First-principles data

| compound | symmetry | case | method | remark | result |
|---|---|---|---|---|---|
| GaAlBAs3 | Cm | (010) surface, 5.6 Å film | hybrid DFT (HSE06) | - | mean nearest-neighbour (NN) spacing 2.197 Å; distance between the top and bottom atomic planes of the slab 4.295 Å; shortest interatomic distance d_min 2.027 Å |
| Y5PdCu4 | P4/mmm, No. 123 | (110) slab, 9.7 Å thick | SOGGA | - | density of electronic states g(E) within roughly 0.2 eV on either side of the Fermi level 0.850 states/eV per atom |
| AgCd2AlTe4 | I-42m, No. 121 | - | DFT (LDA) | - | enthalpy of formation -0.33 eV/atom |
| MgPb3Sn2Se6 | P3m1, No. 156 | Bi at the Pb position (Bi_Pb) (site 2 of 3), 11.1% Bi substitution | BEEF-vdW | - | computed gap between the highest occupied and lowest unoccupied levels 0.000 eV |
| Ru4Rh3 | P63/m, No. 176 | (0001) slab, 8.5 Å thick | hybrid DFT (HSE06) | - | computed bandgap energy 0.00 eV |
| Ag2ZnSiTe4 | I-4, No. 82 | I at the Te position (I_Te), 1 of 20 replaced | DD-r2SCANH | doubtful | computed largest gap near E_F 0.958 eV |
| ordered In0.625Ga0.375P0.5As0.5 | P3m1, No. 156 | Al at the In position (Al_In) (site 3 of 5), 1 of 15 replaced | DFT (r2SCAN) | - | lattice constant a 4.104 Å; cell parameter along the c axis 27.08 Å; mean distance between the dopant and its 4 nearest neighbours 2.413 Å |
| Ba2Sr2O3 | Cmm2, No. 35 | - | MACE-MPA-0 (machine-learned potential) | - | Voigt–Reuss–Hill shear modulus 10.91 GPa; E_VRH 28.68 GPa; highest Γ-point phonon frequency of the simulation cell 333.8 1/cm; Ba4O3–Sr4O3 mixing energy (P-43m endmembers as reference) 2.570 meV/atom; polycrystalline Poisson's ratio ν (Hill average) 0.314; aggregate compressional wave velocity V_P 3.207 km/s |
| HfIr2Ga | Fmmm, No. 69 | - | SOGGA | - | mean atomic volume 15.2 Å³ per atom |
| Y2Sc4O9 | Cm | Ti substituting for Sc (site 3 of 4), 1 in 8 | DFT (r2SCAN) | - | computed largest gap near E_F 3.050 eV; computed gap between the highest occupied and lowest unoccupied levels 0.858 eV |
| MgAc2O4 | I4/mmm, No. 139 | neutral Ac vacancy defect (Vac_Ac), 35 atoms per supercell, pure elements as reference | MACE-MPA-0 (machine-learned potential) | - | energy of formation 8.59 eV |
| Zr2FePtAs2 | I-42d, No. 122 | - | MACE-MPA-0 (machine-learned potential) | - | C44 49.71 GPa; highest Γ-point phonon frequency of the simulation cell 244.7 1/cm; polycrystalline Poisson's ratio ν (Hill average) 0.361; aggregate compressional wave velocity V_P 4.919 km/s; speed of sound (shear waves, polycrystal) 2.294 km/s; Θ_D (elastic) 292.7 K |
| ZrPd2In | - | (110) film, t ≈ 7 Å, outermost In atoms replaced with Al | DFT-PBEsol | - | work function 4.27 eV |
| Hf2TaS5Te | P3m1, No. 156 | - | r2SCAN+D3(BJ) | - | lattice constant a 3.582 Å; cell parameter along the c axis 18.21 Å |
| AgGaP2S6 | C2, No. 5 | sheet, 2-layer | PET-OMat-S+D3(BJ) (machine-learned potential) | - | cleaving energy 0.32 J/m2 |
| BaCaRh6Ge4 | P6/mmm | - | optB88-vdW | - | enthalpy of formation -0.49 eV/atom |